Computed values

Zr3Pd2Zn7 [No. 12], neutral missing Zr atom (15-fold site), 36-atom supercell, referenced to the pure elements; HSE06 (remark: doubtful: it includes the strain energy of another functional's geometry); formation energy: 1.20 eV
Ag3Al5 [P2/m], neutral Al vacancy (next to 4 Ag and 8 Al), 32-atom cell, Ag-rich; LDA (remark: doubtful: it includes the strain energy of another functional's geometry); formation energy: 0.78 eV
Ir3PtGe4 [Pm], Sb substituting for Ge (next to 4 Ir and 2 Pt), 1 in 16; r2SCAN+SOC; density of states within about 0.4 eV of the Fermi level: 0.302 states/eV per atom
Zn2AlNO2 (100) [No. 36], 14.2 Å slab; HSE06; calculated band gap: 3.37 eV
Rb2PdSe2 (100) [No. 71], 5.7 Å slab; r2SCAN; surface energy: 0.68 J/m2
MgLa2Au3Ga4 [No. 115]; r2SCAN+SOC; density of states within about 0.4 eV of the Fermi level: 0.462 states/eV per atom
YCuSe2 (11-20) [No. 156], 4.0 Å slab; PBEsol; ionization potential: 5.11 eV
YFeF6 [No. 225]; PET-OMat-S (machine-learned potential); shear modulus (Hill average): 36.47 GPa; Young's modulus (Hill average): 95.66 GPa; elastic constant C11: 215.2 GPa; elastic constant C12: 19.28 GPa; elastic constant C44: 16.05 GPa; Poisson's ratio (Hill average): 0.311
Mg2Cd2Zn4Te3Se5 [Pm]; SOGGA (remark: doubtful: it includes the strain energy of another functional's geometry); energy of mixing from MgCdZn2Te4 and MgCdZn2Se4 in the R3m structure: 31.64 meV/atom
HfPtGe [P31m], Pd substituting for Pt, 1 in 9; r2SCAN; lattice constant a: 6.733 Å; lattice constant c: 3.884 Å; mean distance from the doped site to its 12 nearest neighbours: 2.893 Å; change in volume per atom: -0.051 %
BaPdGe2 (11-20) [No. 166], 12.8 Å slab; r2SCAN; surface energy: 0.70 J/m2
Li4Ba2SrCaP4 [No. 12]; SevenNet-0 (machine-learned potential); volume: 23.2 Å³/atom